Calculated properties

C-type FeO9P3 by r²SCAN+U → minimum optical vibrational frequency 58 1/cm
ordered inverse spinel Mn2O4Ti by r²SCAN+U → minimum optical vibrational frequency 91 1/cm
GeSe3Si (C2/m) by r²SCAN+D4 → minimum optical vibrational frequency 31 1/cm, max. Gamma-point phonon frequency (incl. LO/TO splitting) 497 1/cm, summed width of the hyperbolic frequency windows 118.3 1/cm, lowest IR-active phonon frequency 65 1/cm
β-VTeO4 (P21/c) by r2SCAN meta-GGA → minimum optical vibrational frequency 56 1/cm
Gd3InO6 (R-3) by r²SCAN+rVV10 → minimum optical vibrational frequency 77 1/cm
TlGdMo2O8 (Pbcn) by r²SCAN+U → minimum optical vibrational frequency 13 1/cm
MnO5Ra2Ti (Ima2) by r²SCAN+U → minimum optical vibrational frequency 65 1/cm
MnSnTe4Tl2 (I-42m) by r²SCAN+rVV10 → minimum optical vibrational frequency 25 1/cm
K3O8V3 (P-3m1) by r2SCAN meta-GGA → minimum optical vibrational frequency 63 1/cm
MnO3Ti (R3c) by r²SCAN+U → minimum optical vibrational frequency 160 1/cm
LiMo2O4 (Imma) by r²SCAN+U → minimum optical vibrational frequency 99 1/cm
FeO8Si2Sr3 (Pmc2_1) by r²SCAN+U → minimum optical vibrational frequency -95 1/cm
Ca4MnO5 (C2/m) by r²SCAN+U → minimum optical vibrational frequency 111 1/cm
Fe2V4O13 (P21/c) by r²SCAN+U → minimum optical vibrational frequency 35 1/cm
MnNb2O6 (Pbcn) by r²SCAN+U → minimum optical vibrational frequency 67 1/cm
Ga2Mo3O12 (Pbcn) by r²SCAN+U+rVV10 → minimum optical vibrational frequency -11 1/cm, max. Gamma-point phonon frequency (incl. LO/TO splitting) 1033 1/cm
Cu2Se3Si (P3_1) by r²SCAN+D4 → minimum optical vibrational frequency 48 1/cm, max. Gamma-point phonon frequency (incl. LO/TO splitting) 443 1/cm, summed width of the hyperbolic frequency windows 50.5 1/cm, lowest IR-active phonon frequency 289 1/cm
As2CoO6 (P-31m) by r²SCAN+U → minimum optical vibrational frequency 178 1/cm
O9Sr2V3 (Cc) by r²SCAN+U → minimum optical vibrational frequency 36 1/cm
CaHoO6V2 (P2_1) by r²SCAN+U → minimum optical vibrational frequency 97 1/cm
PbSnTe2 (R-3m) by r²SCAN+rVV10 → minimum optical vibrational frequency 16 1/cm, max. Gamma-point phonon frequency (incl. LO/TO splitting) 126 1/cm
CoMn2O4 (I4_1/amd) by r²SCAN+U → minimum optical vibrational frequency 129 1/cm
CoO3Ra2 (Immm) by r²SCAN+rVV10 → minimum optical vibrational frequency 69 1/cm
DyIn2LaO6 (Pmn2_1) by r²SCAN+rVV10 → minimum optical vibrational frequency 68 1/cm, max. Gamma-point phonon frequency (incl. LO/TO splitting) 642 1/cm, summed width of the hyperbolic frequency windows 423 1/cm, lowest IR-active phonon frequency 95 1/cm